r2SCAN gives NiAl (CsCl-type) Σ7(321)[$\bar{1}$11] STGB with Cl substituted for Ni (1.09 at/nm² of solute) (remark: not checked against measurements) a minimum E$_{seg}$ with respect to an equivalent bulk NiAl site (negative if bound) of -1.59 eV.